DFT results

Q: What does PBEsol on rescaled r2SCAN geometries give for I at a vacancy trap on the Al sublattice of ruthenium monoaluminide (RuAl) (space group Pm$\bar{3}$m, cubic) (I adjacent to 8 Ru and 6 Al) (remark: not checked against measurements; the lowest interstitial has a host atom off its site, which may take a high barrier to reach; the small cell strains the interstitial, raising its energy; the lone vacancy reconstructs, with one Ru atom moved from its own site to a site of Al)?
A: The interstitial I–vacancy binding energy without zero-point correction (positive = attractive) is 8.82 eV and the I–vacancy binding energy (relative to interstitial I, positive for attraction, with r2SCAN ZPE correction) is 8.82 eV.

Q: What does PBEsol on rescaled r2SCAN geometries give for I at a vacancy trap on the N sublattice of dititanium nitride (Ti$_{2}$N) (space group P4$_{2}$/mnm, tetragonal) (I with 8 Ti and 3 N neighbors, host Ti shifted off the regular lattice positions) (remark: not checked against measurements; the lowest interstitial has a host atom off its site, which may take a high barrier to reach; in the undisturbed crystal it would dissolve less, bind to vacancies more strongly and perhaps move faster; the small cell strains the interstitial, raising its energy)?
A: The interstitial I–vacancy binding energy without zero-point correction (positive = attractive) is 1.32 eV and the I–vacancy binding energy (relative to interstitial I, positive for attraction, with r2SCAN ZPE correction) is 1.32 eV.